crystal  symmetry  system  theory  remark  result
orthorhombic WMoSTe3  Imm2, orthorhombic  ε_biax = -3% in the (010) plane  DFT-LDA  -  energy relative to the unstrained structure 25.95 meV per atom; average in-plane stress (tensile positive) -6.401 GPa
InGaSe2  -  sheet, +1.6% uniaxial strain along a shortest lattice vector  DFT (PBE)  -  energy relative to the unstrained structure 1.250 meV per atom; uniaxial membrane stress (negative in compression) 0.824 N/m
rhombohedral indium chloride In5Cl9  R-3c, rhombohedral  ε_biax = +1.2% in the (0001) plane  PET-OMAD-S (machine-learned potential)  -  energy relative to the unstrained structure 0.774 meV per atom; average in-plane stress (tensile positive) 0.380 GPa
CuAu-ordered Ga2AsSb  P-4m2  +1.2% biaxial strain in the (001) plane  r2SCAN meta-GGA  -  energy relative to the unstrained structure 2.364 meV per atom; average in-plane stress (tensile positive) 1.206 GPa
tetragonal silver(I,III) oxide  I41/a, tetragonal  ε_biax = +1.5% in the (100) plane  DFT (PBEsol)  -  energy relative to the unstrained structure 1.092 meV per atom; average in-plane stress (tensile positive) 1.034 GPa
monoclinic iridium cobalt nickel silicide IrCoNi2Si4  Pm, monoclinic  ε_biax = -1.2% in the (001) plane  GFN1-xTB (tight binding)  doubtful: it relaxed to a cell whose proportions differ from the given one's by over 8%  energy relative to the unstrained structure 2.260 meV per atom; average in-plane stress (tensile positive) -2.422 GPa
rhombohedral tantalum niobium carbide Ta2Nb3C5  R-3m, rhombohedral  ε_biax = +1% in the (0001) plane  PET-OMat-S (machine-learned potential)  -  energy relative to the unstrained structure 3.445 meV per atom; average in-plane stress (tensile positive) 4.842 GPa
monoclinic Mn3Co2Ni7 intermetallic  P2/m, monoclinic  ε_biax = -1.6% in the (001) plane  MEAM (force field)  -  energy relative to the unstrained structure 5.533 meV per atom; average in-plane stress (tensile positive) -4.967 GPa
Pd3PtAl3Ge  R3  +1.6% biaxial strain in the (0001) plane  PET-OMAD-S (machine-learned potential)  -  energy relative to the unstrained structure 5.410 meV per atom; average in-plane stress (tensile positive) 3.684 GPa
RbLiTa2O6  Amm2  -3% biaxial strain in the (001) plane  PET-MAD-S 1.6 (machine-learned potential)  -  energy relative to the unstrained structure 26.09 meV per atom; average in-plane stress (tensile positive) -11.25 GPa
trigonal In3GaTeSe3  P3m1, trigonal  +1.5% [11-20]/[1-100] shear strain  optB88-vdW  -  energy relative to the unstrained structure 0.443 meV per atom; stress in shear 0.306 GPa
orthorhombic niobium tungsten oxide NbWO4  Cmmm, orthorhombic  +0.8% [010] uniaxial strain  PET-OMAD-S (machine-learned potential)  -  energy relative to the unstrained structure 1.215 meV per atom; axial stress under uniaxial loading (tensile positive) 4.253 GPa
cubic perovskite STO  -  ε_biax = +0.8% in the (110) plane  rigid-ion Morse (force field)  -  energy relative to the unstrained structure 1.675 meV per atom; average in-plane stress (tensile positive) 2.746 GPa
monoclinic Sb6SeTe8  Cm, monoclinic  +1.2% [010]/[001] shear strain  PET-OMat-S+D3(BJ) (machine-learned potential)  -  energy relative to the unstrained structure 0.464 meV per atom; stress in shear 0.398 GPa
monoclinic TaNb3As2P2  Cm, monoclinic  ε_biax = +2% in the (001) plane  PET-OMat-S (machine-learned potential)  -  energy relative to the unstrained structure 11.09 meV per atom; average in-plane stress (tensile positive) 5.055 GPa
monoclinic strontium gallium arsenide SrGa2As2  P21/c, monoclinic  biaxially strained by -3% in the (001) plane, cell otherwise fixed  DFT (PBEsol)  -  energy relative to the unstrained structure 12.64 meV per atom; average in-plane stress (tensile positive) -2.888 GPa